First-principles data

1. wolframite-type MgWO4 in P2/c, +1% biaxial strain in the (001) plane: r2SCAN+rVV10 energy relative to the unstrained cell 1.605 meV/atom, mean in-plane stress, positive in tension 2.700 GPa
2. SrLa2SnO6 in R-3: r2SCAN elastic constant C13 41.13 GPa, elastic constant C33 144.2 GPa, elastic constant C44 40.60 GPa, Poisson's ratio (Hill average) 0.282, longitudinal speed of sound in a polycrystal 5.191 km/s, transverse speed of sound in a polycrystal 2.858 km/s
3. rock-salt PbTe in Fm-3m: PBE0 calculated band gap 1.80 eV; vs measured: band gap 0.32 eV (298 K)
4. Ni7PdGe4 in P-3m1: TASK density of states within about 0.4 eV of the Fermi level 0.503 states/eV per atom
5. Cu2Pd5Cr in I4/mmm, lattice fixed to that of CrNi5Cu2: PBEsol calculated band gap 0.00 eV
6. MoZr4HfSi4 in P4/m: PBEsol density of states within about 0.2 eV of the Fermi level 0.477 states/eV per atom
7. Cd3HgSeTe3 in Cm: PBEsol+D3(BJ) (remark: doubtful: the gap is so narrow that the bands may be crossed or inverted) calculated band gap 0.04 eV
8. Rh3PtCo4 in R3m, under 10 GPa pressure: PBEsol density of states within about 0.2 eV of the Fermi level 1.229 states/eV per atom, spin polarisation near the Fermi level -16.04 %, largest spin moment on one atom 1.758 μB